Computed values

TiNbWAl5 in P4/mmm, Ta substituting for W, 1 in 4
functional: r²SCAN+rVV10
density of states within about 0.4 eV of the Fermi level: 0.467 states/eV per atom

AlB2As3 in No. 119
functional: MACE-MPA-0 (machine-learned potential)
volume: 16.7 Å³/atom